Simulation summary

Calculations on Cs2HgAsI6 in Fm-3m with r2SCAN+rVV10 yield a calculated density of 5.23 g cm⁻³, an energy relative to the most stable decomposition products of 51 meV per atom, a cohesive energy of 2.25 eV/atom and a Fermi-level density of states of 0.19 per eV per atom.

With HSE06 hybrid DFT, we obtain for GaAlN2 in Pmc21 a calculated min. direct gap of 4.38 eV.

Calculations on Pd2Te in Pnma with r2SCAN meta-GGA yield a formation energy from the elements of -0.31 eV/atom.

With r2SCAN meta-GGA, we obtain for Sr3Nb5O15 in C2/m a spin polarization of the current (negative for minority spin) of 0.00 %, a smallest principal plasma frequency of 2.55 eV, a largest plasma energy ħω_p along any direction of 2.58 eV, an electron mean free path–resistivity product λρ_0 of 35.1 10⁻¹⁶ Ω m², a (ρλ)_min (best transport axis) of 34.1 10⁻¹⁶ Ω m² and a ρλ figure of merit along the least favorable axis of 36.2 10⁻¹⁶ Ω m².

With r2SCAN meta-GGA, we obtain for the (0001) surface of KZnP in P63/mmc a surface energy per unit area of 0.52 J m-2.

Calculations on MgHf3N4 in Pm-3m with DFT (PBEsol) yield a calculated density of 11.47 g cm⁻³, an energy relative to the most stable decomposition products of -17 meV per atom and a Fermi-level density of states of 0.15 per eV per atom.

With DD-RSH-CAM, we obtain for antifluorite Mg2Si a calculated bandgap difference (lowest direct − fundamental, DD-RSH-CAM) of 1.87 eV.

With Boltzmann equation in r2SCAN+U, we obtain for Pt4V2O9 in C2/c a relative contribution of phonon coherences to the lattice thermal conductivity at room temperature (BTE, r2SCAN+U) of 3.57 % and a mean relative phonon linewidth at room temperature (BTE, r2SCAN+U) of 1.12 %.